DFT results

orthorhombic dinickel silicide (Ni2Si) (space group Pnma), Ag solute, rich limits set by the pure elements or spontaneous vacancies, ignoring other compounds; r2SCAN (remark: this method missed its lab check); activation energy for Ni-vacancy-mediated diffusion at equilibrium under Ni-rich conditions, referenced to the most stable site 3.30 eV; equilibrium activation energy for diffusion by the Ni vacancy mechanism, relative to its most stable site (Si-rich limit) 1.42 eV
cubic nickel monoaluminide (NiAl) (space group Pm-3m), Nb solute, rich limits set by the pure elements or spontaneous vacancies, ignoring other compounds; PBEsol on r²SCAN geometries (remark: the same calculation in r2SCAN missed its lab check; this route is in doubt); activation energy for Ni-vacancy-mediated diffusion at equilibrium under Ni-rich conditions, referenced to the most stable site 6.12 eV; equilibrium activation energy for diffusion by the Al vacancy mechanism, relative to its most stable site (Ni-rich limit) 2.60 eV; equilibrium activation energy for diffusion by the Ni vacancy mechanism, relative to its most stable site (Al-rich limit) 2.77 eV; activation energy for Al-vacancy-mediated diffusion at equilibrium under Al-rich conditions, referenced to the most stable site 3.72 eV